α-cristobalite SiO$_{2}$(101) slab with 4.9 single Si–OH groups per square nanometer of surface, reaction O-H* + SiI4 → O-SiI3* + HI (first ligand exchange), 1.63 nm² cell / transition-state theory on HSE06-D3(BJ)//r²SCAN+rVV10 (remark: r2SCAN+rVV10 missed its lab check on barriers) / decadic logarithm of the rate of passage over the barrier (s⁻¹ per empty site) starting from gas at 1 Torr and 100 °C: -4.6 / decadic logarithm of the rate of passage over the barrier (s⁻¹ per empty site) starting from gas at 1 Torr and 200 °C: -3.8 / decadic logarithm of the rate of passage over the barrier (s⁻¹ per empty site) starting from gas at 1 Torr and 300 °C: -3.2 / decadic logarithm of the rate of passage over the barrier (s⁻¹ per empty site) starting from gas at 1 Torr and 400 °C: -2.8 / common logarithm of the rate coefficient in s⁻¹ for reaction from the adsorbed state at T = 100 °C: -2.9 / common logarithm of the rate coefficient in s⁻¹ for reaction from the adsorbed state at T = 200 °C: 0.2
Ge(111) with one F on each top Ge atom, etch step (*Ge)3GeF + HCl(g) → (*Ge)2GeClF + *GeH (HCl breaking the Ge-Ge back bond), 1.25 nm² cell / transition-state theory on HSE06-D3(BJ)//r²SCAN+rVV10 (remark: r2SCAN+rVV10 missed its lab check on barriers) / log10 of the rate in s⁻¹ at which a free site reacts over the barrier with the gas at 1 Torr, 25 °C: -22.5 / log10 of the rate in s⁻¹ at which a free site reacts over the barrier with the gas at 1 Torr, 250 °C: -11.7 / log10 of the rate in s⁻¹ at which a free site reacts over the barrier with the gas at 1 Torr, 600 °C: -5.8 / log10 of the unimolecular rate constant in s⁻¹ at 25 °C, adsorbed state to transition state: -14.8